DFT results

At the PBE0-D3(BJ)//ωB97X-D3(BJ) level, the gas-phase dissociation AsH2(SH) → AsH2 + SH (remark: not checked against measurements) shows a bond dissociation energy at 0 K of 2.58 eV. At the scalar-relativistic ωB97M-V level, the isolated neutral Ca–Tl diatomic system (lowest-energy electronic solution found, vs. two non-interacting atoms) (remark: not checked against measurements) shows an interatomic potential energy U(r) at r = 0.7 Å of 737.3 eV, an interatomic potential energy U(r) at r = 0.8 Å of 445.4 eV and an interatomic potential energy U(r) at r = 0.9 Å of 280.5 eV. According to harmonic transition-state theory on optB88-vdW//rev-vdW-DF2, the reaction CHC* → C2* + H* on Ru(0001) precovered with 11.8 F per nm² (1.02 nm² cell) (remark: the same calculation in rev-vdW-DF2 missed its lab check on clean surfaces' barriers; the layer rearranges into a higher form than its reference, and a lower one may exist) has a decadic logarithm of the forward rate coefficient in s⁻¹ at 200 °C of -6.7, a decadic logarithm of the forward rate coefficient in s⁻¹ at 300 °C of -3.2, a decadic logarithm of the forward rate coefficient in s⁻¹ at 400 °C of -0.8 and a common logarithm of the rate constant of the back reaction in s⁻¹ per site, at 300 °C and unit coverages of 10.2. At the PBEsol (partly with r2SCAN force constants) + T-matrix and Boltzmann transport level, As on O's site in alpha-Ga2O3 (R-3c) (charge -1, no free-carrier scattering, 1e20 defects/cm³, averaged over directions) (remark: the same calculation in r2SCAN missed its lab check on dopants that give free carriers; the defect's scattering is probably a little low) shows a lattice contribution to the thermal conductivity at 200 K of 15.5 W/(m K), a lattice contribution to the thermal conductivity at 400 K of 8.34 W/(m K) and a lattice contribution to the thermal conductivity at 600 K of 5.92 W/(m K). According to r2SCAN+rVV10, a zero-bias MIM junction of FE Hf0.5Zr0.5O2(001) (Pca2_1) with W(110) on both sides (8 cation planes thick, ordered alloy, bcc W strained to fit the film, abrupt single-domain model, polarization counted from cubic fluorite, with 1/2 O removed and 1/2 F added for each outermost cation at its top interface, polarized toward the top interface, at the interface that the polarization points toward) (remark: not checked against measurements) has an areal density of Zr(film)–W(electrode) contacts of 17.7 per nm², a smallest interatomic separation between film-side Zr and electrode-side W of 2.81 angstrom, an average Zr(film)–W(electrode) contact distance of 3.39 angstrom, an areal density of Hf(film)–W(electrode) contacts of 16.4 per nm², a smallest interatomic separation between film-side Hf and electrode-side W of 2.83 angstrom and an average Hf(film)–W(electrode) contact distance of 3.36 angstrom. At the BEEF-vdW + harmonic transition-state theory on rescaled rev-vdW-DF2 geometries and vibrations level, H diffusion into the Al/Rh-terminated RhAl(110) surface (the most weakly bound atom of an adsorbed layer of 10.6 H atoms/nm² (8 per cell), with the others left on the surface, from its most stable site on the surface to that up to 2.15 Å deep, no tunneling) (remark: not checked against measurements; rough, as the saddle is mainly a motion of other atoms) shows a log10 of the rate coefficient in 1/s at 200 °C of 0.4, a log10 of the rate coefficient in 1/s at 300 °C of 2.6 and a log10 of the rate coefficient in 1/s at 400 °C of 4.1. According to harmonic transition-state theory on r2SCAN+rVV10//rev-vdW-DF2, the reaction H2* → 2 H* on Rh(111) precovered with 6.0 I per nm² (1.01 nm² cell) (remark: the same calculation in rev-vdW-DF2 missed its lab check on clean surfaces' barriers; the slab's lower magnetic state isn't used) has a decadic logarithm of the forward rate coefficient in s⁻¹ at 200 °C of 12.8, a decadic logarithm of the forward rate coefficient in s⁻¹ at 300 °C of 12.8, a decadic logarithm of the forward rate coefficient in s⁻¹ at 400 °C of 12.8, a common logarithm of the rate constant of the back reaction in s⁻¹ per site, at 300 °C and unit coverages of 10.6 and a base-10 logarithm of the reaction probability per incident gas molecule at 300 °C, if not blocked by the layer of 0.0. According to r2SCAN ΔSCF, a Zn atom (neighbours O at 1.96, 1.99, 2.02 and 2.04 Å; nearest metal In at 2.99 Å; 2.67 Å from the defect) at interstitial H (charge +1; as a hydroxyl; nearest metals Zn at 2.4 Å, Zn at 2.5 Å, Zn at 2.7 Å, In at 3.1 Å and Ga at 3.4 Å) in low-density non-crystalline InGaZnO4 (mass density 5.53 g/cm³) (remark: not checked against measurements; a learned potential made the glass; includes a lasting rearrangement of the glass; without the cell's charged background, about 0.2 eV higher per unit of positive charge) has a Zn 2p BE shift vs. mean Zn BE of the defect-free film of 0.13 eV.